DFT results

crystal	case	theory	remark	binding energy (positive if bound) relative to 2 separate atoms of interstitial H 5.1 Å into the GaN (Fermi level at the CBM of GaN) [eV]
Ga-site vacancy with 2 H atoms added, near the interface of Al2O3 on (0001) GaN	3.4 Å inside GaN from interface 1, Al2O3/GaN on the (0001) Ga face	HSE06	one site in one model; not checked against measurements	6.17